DFT results

Crystal	Symmetry	Case	Functional	Enthalpy of formation [eV/atom]
Pt45 Sc12 Y1 Zr6	R3m, #160	-	r²SCAN	-1.13
Al1 Bi1 Nb6	P4/mmm, #123	-	PBEsol	-0.08
Mn5 O8	Pmn2₁, #31	-	r²SCAN+U	-1.97
Mg5 O9 Zn4	P3̄m1, #164	-	r²SCAN	-2.33
In2 Li1 Pd1	Fm3̄m, #225	-	r²SCAN+rVV10	-0.52
Ce4 Ni1 Sb4	I4̄2m, #121	-	LDA	-0.89
Cd1 Hg10 Ru1 S8 Se4	P1, #1	no spin	r²SCAN+rVV10	-0.19
B5 Rh5 Ti2	P3m1, #156	-	r²SCAN	-0.55
As4 Fe4 Mn1	I4/m, #87	-	r²SCAN	-0.12
Ga2 Ge1 Ir2	Pbcn, #60	no spin	r²SCAN	-0.45
Zn4Be3Si3O12	P-43n	-	r²SCAN	-2.43
P2 Si3 Tl1	C2/m, #12	-	r²SCAN+rVV10	-0.09